Calculations on gaseous CuF2 (name: copper difluoride) with ωB97M-V//ωB97X-D3(BJ) (remark: not checked against measurements) yield a vertical electron affinity of 3.25 eV, an electron affinity E(optimized neutral) − E(optimized anion) of 3.34 eV and an anion vertical detachment energy of 3.54 eV. Calculations on gaseous RuF6 (name: ruthenium hexafluoride) with B2GP-PLYP-D3(BJ)//ωB97X-D3(BJ) (remark: not checked against measurements) yield a vertical electron affinity of 6.12 eV, an electron affinity E(optimized neutral) − E(optimized anion) of 6.50 eV and an anion vertical detachment energy of 6.54 eV. Calculations on gaseous SnFI (name: fluoroiodotin) with CCSD(T)//ωB97X-D3(BJ) (remark: not checked against measurements; probably a little low, as the bonds to iodine come out too short) yield a vertical electron affinity of 1.31 eV and an anion vertical detachment energy of 1.61 eV. With ωB97M-V//ωB97X-D3(BJ), we obtain for gaseous AsN (name: arsenic mononitride) (remark: not checked against measurements) a vertical electron affinity of 0.30 eV, an electron affinity E(optimized neutral) − E(optimized anion) of 0.43 eV and an anion vertical detachment energy of 0.55 eV.